amorphous Si58Ba26Al8Zr8 oxide by r²SCAN+rVV10 (remark: a learned potential made the glass) -> ρ 3.557 g/cm³, E-modulus 58.0 GPa, average number of nearest neighbors per cation 4.98, average distance between bonded atoms 2.115 Å, E_form -3.17 eV per atom
amorphous Fe30Co28Ni22Zr20 by r2SCAN (remark: a learned potential made the glass) -> ρ 7.993 g/cm³, average coordination number Z 12.4, average distance between bonded atoms 2.670 Å, E_form -0.0615 eV per atom
amorphous Ge25S75 by a learned potential -> ρ 2.263 g/cm³, atomic density (N) 32.29 atoms/nm³, MCN 2.505
amorphous Co₆₃Nb₁₃B₂₄ (at.%) by r2SCAN (remark: a learned potential made the glass) -> ρ 8.297 g/cm³, average distance between bonded atoms 2.442 Å, E_form -0.0501 eV per atom
amorphous H₃₂N₃₈Si₃₀ (2.522 g/cm3) by r²SCAN with HSE06's shift (remark: a learned potential made the glass; this method failed a lab check: refractive index) -> RI at 633 nm 1.983
amorphous Ge31Se50Te19 by r²SCAN with HSE06's shift (remark: a learned potential made the glass; this method failed a lab check: Tauc gap, between like materials) -> calculated Tauc optical gap 1.15 eV
amorphous (Ta₂O₅)₀.₅₁(Bi₂O₃)₀.₃₆(La₂O₃)₀.₁₃ by r²SCAN+rVV10 (remark: a learned potential made the glass) -> ρ 7.971 g/cm³, E-modulus 67.4 GPa, average number of nearest neighbors per cation 5.95, average distance between bonded atoms 2.191 Å, E_form -2.66 eV per atom
amorphous Si₀.₅La₀.₃B₀.₂O₁.₄₈N₀.₁₈ by r²SCAN with HSE06's shift (remark: a learned potential made the glass) -> RI at 633 nm 1.751
amorphous Ge32S38Te18Se12 by r2SCAN (remark: a learned potential made the glass) -> ε(0) 9.50
amorphous Si₀.₈Zr₀.₀₉B₀.₀₆Ca₀.₀₅O₀.₃₅N₁.₀₅ by r²SCAN+rVV10 (remark: a learned potential made the glass) -> ρ 3.103 g/cm³, E-modulus 179 GPa, average number of nearest neighbors per cation 4.19, average distance between bonded atoms 1.823 Å, E_form -1.55 eV per atom
amorphous Fe₇₀B₂₀Co₁₀ by r2SCAN (remark: a learned potential made the glass) -> ρ 7.465 g/cm³, average coordination number Z 12.3, average distance between bonded atoms 2.470 Å, E_form 0.0172 eV per atom
amorphous Ge₅₀Se₁₆S₃₄ (at.%) by r²SCAN with HSE06's shift (remark: a learned potential made the glass; this method failed a lab check: Tauc gap, between like materials) -> calculated Tauc optical gap 0.913 eV